Formula  Space group  System  Theory  Result
hexagonal Ga4Se3S  P63mc, hexagonal  +1.2% isotropic strain within the (0001) plane  r2SCAN+D3(BJ)  lowest optical phonon at the zone centre (negative if imaginary) 12.81 cm⁻¹
Nb5Mo  Cmmm  -  hybrid DFT (HSE06)  lowest optical phonon at the zone centre (negative if imaginary) 117.6 cm⁻¹
triclinic MgZnCdS3  P1, triclinic  -  MACE-MPA-0 (machine-learned potential)  lowest optical phonon at the zone centre (negative if imaginary) 54.53 cm⁻¹
rhombohedral In7P4As2Sb  R3m, rhombohedral  -  PET-OMat-S (machine-learned potential)  lowest optical phonon at the zone centre (negative if imaginary) 25.84 cm⁻¹; mean lattice thermal conductivity at 300 K 8.220 W/(m K); lattice thermal conductivity across the c axis at 300 K 9.325 W/(m K); lattice thermal conductivity along the c axis at 300 K 6.011 W/(m K); mean lattice thermal conductivity at 300 K with a single isotope of each element 8.238 W/(m K)
Be3Hg2ZnTe6  P3m1  -  DFT-PBEsol  lowest optical phonon at the zone centre (negative if imaginary) 13.97 cm⁻¹
tetragonal CsMg4PAs2  P4/mmm, tetragonal  -1% isotropic strain within the (100) plane  hybrid DFT (HSE06)  lowest optical phonon at the zone centre (negative if imaginary) 42.10 cm⁻¹
orthorhombic BaSrAg4Ge2Si2  Amm2, orthorhombic  +4.5% isotropic strain within the (001) plane  SevenNet-l3i5 (machine-learned potential)  lowest optical phonon at the zone centre (negative if imaginary) 37.02 cm⁻¹
tetragonal Ra4SrO5  I4/m, tetragonal  lattice fixed to that of Ba4SrO5  DFT-PBEsol  lowest optical phonon at the zone centre (negative if imaginary) 49.31 cm⁻¹; mean electronic relative permittivity 4.569; long-wavelength refractive index (mean over directions) 2.138; birefringence (extraordinary less ordinary index) 0.045
rhombohedral BaSrPCl  R3m, rhombohedral  -  DFT-PBEsol  lowest optical phonon at the zone centre (negative if imaginary) 86.59 cm⁻¹
1T-GeTe2  P-3m1  -  rVV10  lowest optical phonon at the zone centre (negative if imaginary) 98.31 cm⁻¹
orthorhombic Ba5Se4Te  Immm, orthorhombic  -  PET-OMat-S+D3(BJ) (machine-learned potential)  lowest optical phonon at the zone centre (negative if imaginary) 43.67 cm⁻¹
monoclinic Cs2K2Cd4AsP3  Cm, monoclinic  P = 1 GPa  DFT-PBEsol  lowest optical phonon at the zone centre (negative if imaginary) 39.56 cm⁻¹
orthorhombic InGa2NAs2  Imm2, orthorhombic  -  DFT-PBEsol  lowest optical phonon at the zone centre (negative if imaginary) 54.11 cm⁻¹
Ag6InSn  P-6m2  -  MACE-MPA-0 (machine-learned potential)  lowest optical phonon at the zone centre (negative if imaginary) 54.29 cm⁻¹
tetragonal Ca5Se4Te  I4/m, tetragonal  -  WC  lowest optical phonon at the zone centre (negative if imaginary) 70.05 cm⁻¹
cubic TaNi2In  Fm-3m, cubic  -  hybrid DFT (HSE06)  lowest optical phonon at the zone centre (negative if imaginary) 148.1 cm⁻¹